Computed values

GB diffusion of Pt in fcc Cu, Σ9 (221)[1-10] symmetric tilt boundary
functional: GGA-PBEsol
remark: the same calculation in r2SCAN missed its lab check
migration energy of the Pt–vacancy pair on Cu sites along [1-10]: 0.70 eV
migration energy of the Pt–vacancy pair on Cu sites along [11-4]: 0.70 eV
diffusion barrier of the Pt interstitial or interstitialcy along [1-10]: 0.59 eV